Simulation summary

crystal; space group; theory; result
Cd1 Cu2 S3 Se1 Si1; Cm; r2SCAN; clamped-ion permittivity ε∞ computed with the r2SCAN functional 7.16
CsDyMgTe3; Cmcm; r²SCAN+rVV10; "density 5.26 g/cc; energy relative to the most stable decomposition products -8 meV atom⁻¹"